DFT results

1. bare W(110), surface W atom (bonded to 10 W, and to Cl and P of the adsorbate; 0.1 Å above the adsorbate-free surface's top heavy atom) beside reacted PCl3 (split into P (on W) and 3 × Cl (on W)), coverage 0.88 per nm²: r²SCAN ΔSCF on r²SCAN+rVV10 geometries (remark: its lab check passed, but had no case like this; other products may be lower) core-level W 4f7/2 binding energy (from the Fermi level, calibrated to one measured line) 31.45 eV, core-level W 4f7/2 binding-energy shift (relative to the substrate's own line) 0.06 eV, initial-state part of the W 4f7/2 shift (relative to the substrate's own line) 0.26 eV, final-state (screening) part of the W 4f7/2 shift (relative to the substrate's own line) -0.20 eV